First-principles data

crystal, system, functional, remark, result
gas-phase reaction Mo(NMe2)4 + HF → MoF(NMe2)3 + HNMe2, -, ωB97M-V, not checked against measurements; the reactants first form a complex; a lower saddle may have been missed; the barrier from the reactants' complex may be much higher, "activation enthalpy at 298 K (one step, from separated reactants) -43.3 kJ/mol; Gibbs energy of activation at 298 K and 1 bar (one step, from separated reactants) 0.0 kJ/mol; Gibbs energy of activation at 500 K and 1 bar (one step, from separated reactants) 30 kJ/mol; Gibbs energy of activation at 700 K and 1 bar (one step, from separated reactants) 59 kJ/mol; activation entropy at 298 K and 1 bar (one step, from separated reactants) -147 J/(mol K)"
the gas-phase reaction TeBr2 + NH3 → TeBr(NH2) + HBr, -, ωB97M(2)//PBE0-D3(BJ), not checked against measurements; the barrier from the reactants' complex may be much higher, "activation enthalpy at 298 K (one step, from separated reactants) 112.2 kJ/mol"
the gas-phase reaction B(NEt2)3 + H2O → B(NEt2)2(OH) + HNEt2, -, CCSD(T)//PBE0-D3(BJ), not checked against measurements; the barrier from the reactants' complex may be much higher, "activation enthalpy at 298 K (one step, from separated reactants) 105.1 kJ/mol"
gas-phase reaction Zn(C2H5)(acac) → Zn(C2H5)(CH3) + CH3C(O)CHCO, acac: acetylacetonate, ωB97M(2)//PBE0-D3(BJ), "the same calculation in ωB97M-V missed its lab check on main-group barriers; a bond opens before this saddle, over an unknown barrier", activation enthalpy at 298 K (one step) 243.4 kJ/mol
gas-phase ligand exchange between SiH(CH3)3 and BH3 to form SiH2(CH3)2 and BH2CH3, -, PW6B95-D3(BJ)//ωB97X-D3(BJ), not checked against measurements, "activation enthalpy at 298 K (from separated reactants, singlet path) 37.2 kJ/mol"
the gas-phase reaction W(NMe2)6 + NH3 → W(NH2)(NMe2)5 + HNMe2, -, ωB97M(2)//PBE0-D3(BJ), not checked against measurements; the barrier from the reactants' complex may be much higher, "activation enthalpy at 298 K (one step, from separated reactants) 250.3 kJ/mol"
gas-phase reaction GeH3(NiPr2) → GeH3(NHiPr) + propene, -, PBE0-D3(BJ), not checked against measurements, activation enthalpy at 298 K (one step) 258.3 kJ/mol; activation entropy at 298 K and 1 bar (one step) -5 J/(mol K)
gas-phase ligand exchange between RhH(CO)4 and SiH2Cl2 to form RhCl(CO)4 and SiH3Cl, -, PW6B95-D3(BJ)//ωB97X-D3(BJ), "not checked against measurements; part of the path wasn't followed, so the barrier may be higher", "activation enthalpy at 298 K (from separated reactants, singlet path) 127.0 kJ/mol"
gas-phase reaction TiCp(OMe)3 + H2O → TiCp(OH)(OMe)2 + MeOH, -, PBE0-D3(BJ), not checked against measurements; the barrier from the reactants' complex may be much higher, "activation enthalpy at 298 K (one step, from separated reactants) 26.1 kJ/mol; activation entropy at 298 K and 1 bar (one step, from separated reactants) -177 J/(mol K)"
gas-phase reaction Co(iPr-amd)2 + NH3 → Co(NH2)(iPr-amd) + HiPr-amd, "iPr-amd: N,N'-diisopropylacetamidinato", PBE0-D3(BJ), not checked against measurements; the saddle lies below the separated products; the reactants first form a complex; the barrier from the reactants' complex may be much higher, "activation enthalpy at 298 K (one step, from separated reactants) -23.9 kJ/mol; activation entropy at 298 K and 1 bar (one step, from separated reactants) -174 J/(mol K)"
gas-phase reaction Ru(EtCp)2 + SiH(NH2)3 → RuH(EtCp) + Si(NH2)3(cyclo[C(CH2CH3)CHCHCHCH]), second reactant: a molecular model of a hydride on nitride; surface modeled: silicon nitride, ωB97M-V//ωB97X-D3(BJ), "not checked against measurements; the saddle lies below the separated products; another of the model's groups binds in the highest saddle, which may lie too low", "activation enthalpy at 298 K (from separated reactants, singlet path) 218.2 kJ/mol"
gas-phase reaction AlMe2(OiPr) + H2O → AlMe2(OH) + iPrOH, -, PBE0-D3(BJ), not checked against measurements; the saddle lies below the separated products; the reactants first form a complex; the barrier from the reactants' complex may be much higher, "activation enthalpy at 298 K (one step, from separated reactants) -63.5 kJ/mol; activation entropy at 298 K and 1 bar (one step, from separated reactants) -166 J/(mol K)"